Calculated properties

GePdPt5Si5 in Pm was studied in DFT-PBE, where its ρ equals 11.90 g/cm3, its mean nearest-neighbour (NN) spacing equals 2.464 angstrom, its a-axis length equals 6.087 angstrom, its unit cell dimension b equals 3.479 angstrom, its c-axis lattice parameter equals 8.536 angstrom and its lattice parameter β (conventional cell) equals 91.31 °. CuPt-type AlInP2 was studied in DFT-PBEsol, where its ρ equals 3.708 g/cm3, its mean nearest-neighbour (NN) spacing equals 2.408 angstrom, its a-axis length equals 4.010 angstrom, its c-axis lattice parameter equals 19.66 angstrom and its average distance from the P site to its 4 nearest neighbors equals 2.458 angstrom. Al2Na2SbSi in P4mm was studied in DFT-PBE, where its ρ equals 2.902 g/cm3, its mean nearest-neighbour (NN) spacing equals 2.825 angstrom, its a-axis length equals 4.368 angstrom, its c-axis lattice parameter equals 7.492 angstrom and its average distance from the Sb site to its 4 nearest neighbors equals 2.845 angstrom. MoS2 in P21/m was studied in r2SCAN+D3(BJ), where its ρ equals 4.882 g/cm3, its mean nearest-neighbour (NN) spacing equals 2.405 angstrom, its a-axis length equals 5.700 angstrom, its unit cell dimension b equals 3.207 angstrom, its c-axis lattice parameter equals 11.97 angstrom and its lattice parameter β (conventional cell) equals 95.36 °. Experimentally, MoS2 (C7 type, P63/mmc) has a density of 5 g/cm³ (single crystal, X-ray density). Within DFT-PBE, Al3As6GaIn2 in Cm is found to have a ρ of 4.514 g/cm3, a mean nearest-neighbour (NN) spacing of 2.511 angstrom, an a-axis length of 15.44 angstrom, a unit cell dimension b of 4.148 angstrom, a c-axis lattice parameter of 9.900 angstrom and a lattice parameter β (conventional cell) of 105.7 °. Within DFT-PBE, GaIn5P6 in Pm is found to have a ρ of 4.519 g/cm3, a mean nearest-neighbour (NN) spacing of 2.511 angstrom, an a-axis length of 7.202 angstrom, a unit cell dimension b of 4.157 angstrom, a c-axis lattice parameter of 10.18 angstrom and a lattice parameter β (conventional cell) of 90.04 °. InBr in Pm-3m was studied in DFT-PBE, where its ρ equals 5.067 g/cm3, its mean nearest-neighbour (NN) spacing equals 3.461 angstrom, its a-axis length equals 3.996 angstrom and its average distance from the In site to its 8 nearest neighbors equals 3.461 angstrom. Experimentally, InBr (orthorhombic, Cmcm) has a density of 4.96 g/cm³. LiNaO6Ta2 in Pmm2 was studied in DFT-PBE, where its ρ equals 6.384 g/cm3, its mean nearest-neighbour (NN) spacing equals 2.013 angstrom, its a-axis length equals 3.968 angstrom, its unit cell dimension b equals 7.954 angstrom, its c-axis lattice parameter equals 4.021 angstrom and its average distance from the Na site to its 12 nearest neighbors equals 2.822 angstrom.